Simulation summary

When ordered Nb0.25Ta0.75 (P4/mmm, No. 123) is calculated with GGA-PBEsol, the DOS near EF (about ±0.2 eV) is 1.394 states/eV per atom, the average Fermi velocity is 5.127 10⁵ m/s, the G_VRH is 60.22 GPa, the polycrystalline Young's modulus (Hill) is 164.3 GPa, the c11 is 285.1 GPa and the c12 is 161.5 GPa.